{"formula": "ordered ZnTe₀.₇₅S₀.₂₅", "sg": "Pmm2", "xc": "r²SCAN+rVV10", "shear modulus [GPa]": 27, "Young's modulus [GPa]": 70}
{"formula": "MnMgF₅", "sg": "P-1", "case": "start: r²SCAN", "xc": "spin-polarised G0W0@r²SCAN", "margin from the conduction edge up to the lowest empty d level by G0W0 from r2SCAN [eV]": 0.00}
{"formula": "Re2N", "sg": "P63/mmc", "xc": "r2SCAN meta-GGA", "surface energy of the lowest termination of the easiest face [J/m²]": 1.18, "work function of the lowest termination of the easiest face [eV]": 5.79}
{"formula": "Mn6GeSi", "sg": "P4/mmm", "xc": "r2SCAN meta-GGA", "largest atomic moment [μB]": 3.56, "magnetisation [T]": 0.26, "size of the spin polarisation at Fermi level [%]": 71, "lead of parallel spins over the best other order [meV per magnetic atom]": -192}
{"formula": "BiNi2InO6", "sg": "R3", "case": "(0001) surface", "xc": "r2SCAN meta-GGA", "adsorption energy of H2O by r2SCAN [eV]": -1.05, "adsorption energy of NH3 by r2SCAN [eV]": -1.35, "adsorption energy of H2O less that of NH3 by r2SCAN [eV]": 0.301}
{"formula": "BaRbPS₄", "sg": "Pnma", "xc": "HSE06 hybrid DFT", "calculated band gap [eV]": 3.38}
{"formula": "Mn2P5O16", "sg": "P2/c", "xc": "r2SCAN meta-GGA", "remark": "the magnetic order is undecided", "net magnetic moment [μB/atom]": 0.00}
{"formula": "Sc₇AgB₂₄O₄₈", "sg": "C2", "xc": "PBE0", "formation energy [eV/atom]": -2.67}
{"formula": "Rh₅W", "sg": "Cmmm", "case": "argon in an interstitial position", "xc": "r2SCAN meta-GGA", "remark": "with the framework broken", "binding energy of one added Ar atom [eV]": -11.39}
{"formula": "NdSbSe", "sg": "Pnma", "xc": "r2SCAN meta-GGA", "volume [Å³/atom]": 27.2}
{"formula": "ordered Rb₀.₂₅Na₀.₇₅Li₃GeO₄", "sg": "I4/m", "xc": "r2SCAN meta-GGA", "bulk modulus [GPa]": 72}
{"formula": "Nb₃Ta₂C₄", "sg": "C2/m", "case": "Ag as a dilute alloying solute", "xc": "r2SCAN meta-GGA", "heat of solution of Ag on C's site [eV]": 5.00, "heat of solution of Ag on C's site at saturation [eV]": 5.00, "change of volume by one atom of Ag on C's site [Å³]": 14.0}